Simulation summary

r²SCAN run on orthorhombic Ta3Pd5Te2 (space group Amm2, No. 38) finished: energy of formation = -0.34 eV per atom